Relaxed structures from a DFT study of a vacancy of Be next to interstitial H in BeO (P63mc)

They can include metastable forms, forms that only their symmetry keeps from distorting, and reference structures, such as a clean host or a free molecule. Many lattices were held, and may come from another functional. Learned potentials proposed many of the starting structures, and made any amorphous part.

A supercell with the defect (51 Be, 1 H and 52 O atoms, net moment 1 μB), relaxed in r2SCAN:
104
Lattice="2.6907 -9.321 0 -9.4176 2.3303 0 0 -4.6605 -8.7411" pbc="T T T"
Be -2.684 -12.427 -8.735
Be -6.732 -10.102 -8.739
Be -4.033 -10.094 -8.735
Be -1.344 -10.096 -8.735
Be 1.345 -10.1 -8.734
Be -5.381 -7.767 -8.738
Be -2.687 -7.759 -8.738
Be 0.002 -7.758 -8.736
Be -6.725 -5.439 -8.73
Be -8.075 -3.116 -8.733
O 0 -12.428 -7.093
O -6.726 -10.097 -7.088
O -4.035 -10.095 -7.088
O -1.348 -10.099 -7.087
O 1.347 -10.101 -7.087
O -5.382 -7.767 -7.085
O -2.69 -7.766 -7.086
O 0 -7.782 -7.069
O -6.725 -5.434 -7.087
O -4.035 -5.436 -7.09
O -1.349 -5.435 -7.08
O -8.06 -3.1 -7.07
O -5.379 -3.106 -7.087
Be -2.69 -10.874 -6.552
Be -0.003 -10.876 -6.554
Be -6.732 -8.544 -6.557
Be -4.032 -8.543 -6.56
Be -5.38 -6.207 -6.562
Be -2.689 -6.212 -6.557
Be -0.001 -6.217 -6.563
Be -4.033 -3.883 -6.556
Be -1.349 -3.886 -6.564
Be -8.071 -1.55 -6.557
Be -1.344 -8.547 -6.549
Be 1.344 -8.546 -6.548
Be -6.723 -3.882 -6.549
O -0.011 -10.878 -4.914
O -6.727 -8.543 -4.898
O -4.039 -8.541 -4.904
O -1.349 -8.543 -4.897
O 1.348 -8.534 -4.91
O -5.381 -6.211 -4.908
O -2.693 -6.212 -4.9
O -0.002 -6.209 -4.903
O -6.726 -3.881 -4.898
O -4.039 -3.883 -4.903
O -1.351 -3.882 -4.91
O -5.388 -1.552 -4.901
O -8.072 -1.549 -4.904
Be -1.346 -10.098 -4.363
Be -5.387 -7.763 -4.428
Be -2.689 -7.765 -4.37
Be 0.002 -7.765 -4.369
Be -6.732 -5.435 -4.371
Be -4.035 -5.432 -4.373
Be -1.345 -5.435 -4.373
Be -8.076 -3.105 -4.373
Be -5.383 -3.104 -4.368
Be -2.694 -3.1 -4.371
Be -0.01 -3.097 -4.392
Be -6.728 -0.776 -4.369
Be 1.328 -10.09 -4.342
O 1.26 -10.045 -2.765
O -0.004 -3.254 -2.755
O -2.701 -7.766 -2.715
O -0.008 -7.752 -2.718
O -5.353 -7.737 -2.736
O -6.723 -5.432 -2.718
O -4.038 -5.433 -2.716
O -1.35 -5.442 -2.717
O -8.072 -3.108 -2.717
O -5.383 -3.105 -2.715
O -2.693 -3.106 -2.72
O -6.732 -0.773 -2.712
O -4.055 -0.776 -2.716
H -6.196 -8.141 -2.42
Be -4.003 -8.568 -2.158
Be 1.346 -8.569 -2.188
Be -1.34 -8.547 -2.186
Be -5.382 -6.154 -2.162
Be -2.696 -6.213 -2.177
Be -0.002 -6.211 -2.179
Be -6.725 -3.883 -2.179
Be -4.033 -3.871 -2.182
Be -1.372 -3.873 -2.159
Be -8.052 -1.555 -2.153
Be -5.375 -1.555 -2.179
Be -2.658 -1.538 -2.192
O -1.344 -8.543 -0.535
O 1.349 -8.544 -0.534
O -5.379 -6.211 -0.532
O -2.691 -6.213 -0.531
O 0 -6.211 -0.53
O -6.726 -3.884 -0.531
O -4.036 -3.881 -0.531
O -1.349 -3.885 -0.526
O -8.065 -1.558 -0.524
O -5.381 -1.554 -0.529
O -2.689 -1.554 -0.534
O -6.72 0.776 -0.531
O 0.02 -1.568 -0.402
Be 0.005 -7.771 -0.003
Be -4.027 -0.777 -0.003
Be -1.328 -0.79 -0.028

A supercell with the defect (51 Be, 1 H and 52 O atoms, net moment 1 μB), relaxed in HSE06:
104
Lattice="2.6907 -9.321 0 -9.4176 2.3303 0 0 -4.6605 -8.7411" pbc="T T T"
Be -2.686 -12.425 -8.732
Be -4.035 -10.093 -8.734
Be -1.344 -10.093 -8.729
Be 1.344 -10.098 -8.729
Be -5.381 -7.763 -8.736
Be -2.69 -7.751 -8.733
Be 0.003 -7.73 -8.734
Be -6.722 -5.431 -8.724
Be -8.094 -3.124 -8.729
O -0.002 -12.424 -7.092
O -6.726 -10.095 -7.085
O -4.033 -10.091 -7.086
O -1.348 -10.095 -7.085
O 1.346 -10.097 -7.085
O -5.382 -7.763 -7.083
O -2.691 -7.763 -7.082
O -0.001 -7.778 -7.068
O -6.725 -5.431 -7.083
O -4.036 -5.432 -7.087
O -1.351 -5.433 -7.078
O -8.058 -3.097 -7.067
O -5.379 -3.102 -7.084
Be -2.689 -10.871 -6.55
Be -0.003 -10.873 -6.552
Be -6.732 -8.539 -6.561
Be -4.032 -8.539 -6.558
Be -5.38 -6.204 -6.559
Be -2.687 -6.207 -6.557
Be -0.002 -6.213 -6.57
Be -4.035 -3.88 -6.556
Be -1.354 -3.89 -6.573
Be -8.066 -1.553 -6.565
Be -1.343 -8.542 -6.547
Be 1.342 -8.541 -6.546
Be -6.725 -3.878 -6.548
O -0.011 -10.876 -4.912
O -6.727 -8.544 -4.897
O -4.041 -8.539 -4.9
O -1.35 -8.54 -4.895
O 1.347 -8.532 -4.907
O -5.382 -6.21 -4.905
O -2.695 -6.21 -4.897
O -0.002 -6.206 -4.901
O -6.726 -3.879 -4.895
O -4.04 -3.88 -4.901
O -1.354 -3.88 -4.915
O -8.072 -1.547 -4.908
O -5.388 -1.548 -4.898
Be -0.01 -3.1 -4.462
Be -1.345 -10.094 -4.36
Be -5.389 -7.761 -4.419
Be -2.69 -7.763 -4.368
Be 0.001 -7.763 -4.365
Be -6.734 -5.434 -4.368
Be -4.037 -5.429 -4.371
Be -1.348 -5.436 -4.38
Be -8.075 -3.107 -4.38
Be -5.383 -3.101 -4.366
Be -2.697 -3.096 -4.371
Be -6.727 -0.772 -4.37
Be 1.325 -10.085 -4.331
O 1.272 -10.05 -2.76
O -0.006 -3.312 -2.78
O -2.702 -7.762 -2.713
O -5.352 -7.733 -2.73
O -0.01 -7.746 -2.715
O -6.724 -5.428 -2.716
O -4.037 -5.426 -2.714
O -1.35 -5.432 -2.717
O -8.075 -3.099 -2.717
O -5.386 -3.101 -2.713
O -2.695 -3.104 -2.718
O -6.732 -0.77 -2.709
O -4.053 -0.772 -2.714
H -6.199 -8.088 -2.369
Be -4.005 -8.56 -2.15
Be 1.34 -8.577 -2.19
Be -1.339 -8.543 -2.184
Be -2.7 -6.215 -2.174
Be -0.005 -6.216 -2.175
Be -5.38 -6.148 -2.158
Be -6.723 -3.886 -2.176
Be -4.039 -3.866 -2.178
Be -5.368 -1.55 -2.175
Be -2.652 -1.526 -2.189
Be -1.421 -3.899 -2.139
Be -8.004 -1.578 -2.131
O -1.345 -8.54 -0.533
O 1.349 -8.541 -0.533
O -5.379 -6.207 -0.53
O -2.691 -6.21 -0.53
O -0.001 -6.208 -0.529
O -6.727 -3.88 -0.53
O -4.037 -3.878 -0.529
O -1.352 -3.881 -0.525
O -8.062 -1.555 -0.523
O -5.38 -1.55 -0.527
O -2.689 -1.551 -0.531
O -6.719 0.779 -0.527
O 0.023 -1.563 -0.434
Be 0.007 -7.771 -0.003
Be -6.733 -5.442 0
Be -4.023 -0.774 -0.001
Be -1.307 -0.798 -0.029

A supercell with the defect (51 Be, 1 H and 52 O atoms, net moment 1 μB), relaxed in PBEsol:
104
Lattice="2.6907 -9.321 0 -9.4176 2.3303 0 0 -4.6605 -8.7411" pbc="T T T"
Be -2.685 -12.427 -8.736
Be -6.73 -10.097 -8.736
Be -4.031 -10.094 -8.736
Be -1.343 -10.093 -8.739
Be 1.346 -10.095 -8.738
Be -5.38 -7.767 -8.738
Be -2.685 -7.763 -8.739
Be -6.729 -5.439 -8.735
Be -8.071 -3.106 -8.734
O -0.001 -12.426 -7.092
O -6.725 -10.096 -7.088
O -4.033 -10.095 -7.089
O -1.346 -10.098 -7.089
O 1.348 -10.099 -7.088
O -5.38 -7.767 -7.085
O -2.689 -7.767 -7.087
O 0 -7.777 -7.077
O -6.725 -5.435 -7.088
O -4.036 -5.436 -7.089
O -1.352 -5.432 -7.079
O -8.061 -3.101 -7.073
O -5.379 -3.107 -7.088
Be -2.688 -10.875 -6.553
Be -0.001 -10.875 -6.556
Be -6.731 -8.545 -6.555
Be -4.031 -8.544 -6.559
Be -1.344 -8.546 -6.552
Be 1.345 -8.545 -6.553
Be -5.381 -6.21 -6.56
Be -2.691 -6.213 -6.555
Be -0.001 -6.216 -6.564
Be -4.034 -3.883 -6.555
Be -1.348 -3.881 -6.559
Be -8.07 -1.548 -6.555
Be -6.722 -3.884 -6.55
O -0.005 -10.879 -4.912
O -6.728 -8.545 -4.898
O -4.036 -8.545 -4.905
O -1.346 -8.546 -4.9
O 1.35 -8.539 -4.909
O -5.381 -6.215 -4.906
O -2.693 -6.216 -4.901
O 0 -6.213 -4.906
O -6.725 -3.885 -4.9
O -4.038 -3.886 -4.904
O -1.352 -3.886 -4.912
O -8.067 -1.555 -4.909
O -5.382 -1.555 -4.903
Be -1.343 -10.101 -4.366
Be 1.338 -10.097 -4.356
Be -5.385 -7.77 -4.422
Be -2.687 -7.768 -4.371
Be 0.003 -7.767 -4.372
Be -6.73 -5.437 -4.369
Be -4.034 -5.436 -4.372
Be -1.344 -5.437 -4.371
Be -8.074 -3.107 -4.371
Be -5.38 -3.108 -4.368
Be -2.691 -3.106 -4.37
Be -0.006 -3.11 -4.363
Be -6.726 -0.781 -4.37
O 1.248 -10.037 -2.754
O 0.002 -3.228 -2.76
O -2.697 -7.771 -2.717
O -0.004 -7.758 -2.719
O -5.354 -7.75 -2.733
O -6.723 -5.436 -2.716
O -4.038 -5.44 -2.717
O -1.35 -5.449 -2.719
O -8.065 -3.117 -2.719
O -5.379 -3.11 -2.716
O -2.692 -3.109 -2.721
O -6.726 -0.778 -2.717
O -4.049 -0.779 -2.716
H -6.182 -8.215 -2.409
Be -4.001 -8.572 -2.163
Be -1.34 -8.548 -2.184
Be 1.35 -8.55 -2.174
Be -5.384 -6.169 -2.163
Be -2.69 -6.214 -2.179
Be 0.001 -6.206 -2.181
Be -6.724 -3.882 -2.179
Be -4.03 -3.879 -2.182
Be -1.34 -3.865 -2.177
Be -5.38 -1.561 -2.179
Be -2.672 -1.555 -2.179
Be -8.077 -1.549 -2.174
O -1.345 -8.543 -0.535
O 1.346 -8.537 -0.53
O -5.378 -6.209 -0.532
O -2.69 -6.214 -0.532
O 0 -6.21 -0.533
O -6.724 -3.883 -0.531
O -4.034 -3.882 -0.532
O -1.347 -3.883 -0.531
O -8.069 -1.555 -0.53
O -5.382 -1.554 -0.53
O -2.692 -1.554 -0.53
O -6.722 0.777 -0.533
O 0.009 -1.546 -0.404
Be 0.002 -7.765 0
Be 0 -3.097 -0.007
Be -4.032 -0.777 0
Be -1.338 -0.779 -0.015

A supercell with the defect (51 Be, 1 H and 52 O atoms, net moment 1 μB), relaxed in RPBE:
104
Lattice="2.6907 -9.321 0 -9.4176 2.3303 0 0 -4.6605 -8.7411" pbc="T T T"
Be -2.686 -12.427 -8.736
Be -6.73 -10.098 -8.736
Be -4.031 -10.094 -8.736
Be -1.344 -10.093 -8.739
Be 1.345 -10.096 -8.738
Be -5.381 -7.768 -8.738
Be -2.686 -7.763 -8.739
Be -6.729 -5.44 -8.735
Be -8.073 -3.107 -8.735
O -0.001 -12.426 -7.092
O -6.725 -10.097 -7.087
O -4.033 -10.096 -7.089
O -1.347 -10.098 -7.089
O 1.347 -10.099 -7.088
O -5.381 -7.768 -7.085
O -2.689 -7.767 -7.087
O -0.001 -7.777 -7.077
O -6.726 -5.435 -7.088
O -4.036 -5.436 -7.089
O -1.352 -5.433 -7.079
O -8.062 -3.101 -7.074
O -5.379 -3.107 -7.087
Be -2.689 -10.875 -6.553
Be -0.001 -10.875 -6.556
Be -6.731 -8.545 -6.554
Be -4.031 -8.544 -6.56
Be -1.344 -8.546 -6.553
Be 1.344 -8.545 -6.553
Be -5.381 -6.21 -6.561
Be -2.691 -6.213 -6.555
Be -0.002 -6.216 -6.564
Be -4.034 -3.883 -6.555
Be -1.348 -3.882 -6.558
Be -8.071 -1.548 -6.554
Be -6.722 -3.884 -6.55
O -0.005 -10.879 -4.912
O -6.728 -8.545 -4.897
O -4.036 -8.545 -4.905
O -1.346 -8.546 -4.9
O 1.35 -8.54 -4.909
O -5.381 -6.215 -4.906
O -2.693 -6.216 -4.901
O 0 -6.213 -4.905
O -6.725 -3.885 -4.9
O -4.038 -3.886 -4.903
O -1.352 -3.886 -4.911
O -8.068 -1.554 -4.908
O -5.383 -1.555 -4.903
Be -1.343 -10.101 -4.366
Be 1.338 -10.098 -4.355
Be -5.385 -7.77 -4.425
Be -2.687 -7.768 -4.371
Be 0.003 -7.767 -4.371
Be -6.73 -5.437 -4.37
Be -4.034 -5.436 -4.372
Be -1.344 -5.436 -4.371
Be -8.074 -3.107 -4.37
Be -5.38 -3.108 -4.368
Be -2.691 -3.106 -4.37
Be -0.006 -3.108 -4.362
Be -6.726 -0.781 -4.37
O 1.253 -10.041 -2.751
O 0.001 -3.221 -2.757
O -2.696 -7.77 -2.717
O -0.004 -7.759 -2.718
O -5.353 -7.75 -2.733
O -6.723 -5.437 -2.716
O -4.038 -5.44 -2.717
O -1.35 -5.448 -2.719
O -8.066 -3.116 -2.719
O -5.38 -3.11 -2.716
O -2.692 -3.109 -2.72
O -6.727 -0.778 -2.717
O -4.048 -0.779 -2.716
H -6.17 -8.21 -2.412
Be -3.999 -8.573 -2.163
Be 1.349 -8.552 -2.175
Be -1.34 -8.548 -2.184
Be -5.384 -6.166 -2.162
Be -2.69 -6.214 -2.179
Be 0.001 -6.206 -2.181
Be -6.725 -3.882 -2.18
Be -4.03 -3.878 -2.182
Be -1.341 -3.864 -2.176
Be -5.38 -1.561 -2.179
Be -2.672 -1.555 -2.179
Be -8.077 -1.548 -2.174
O -1.345 -8.544 -0.534
O 1.346 -8.538 -0.53
O -5.379 -6.21 -0.532
O -2.691 -6.214 -0.532
O 0 -6.211 -0.532
O -6.725 -3.883 -0.531
O -4.035 -3.883 -0.532
O -1.347 -3.883 -0.531
O -8.069 -1.554 -0.53
O -5.382 -1.554 -0.53
O -2.692 -1.554 -0.53
O -6.723 0.777 -0.533
O 0.008 -1.548 -0.411
Be 0.002 -7.766 0
Be -0.001 -3.097 -0.008
Be -4.032 -0.777 0
Be -1.338 -0.78 -0.016
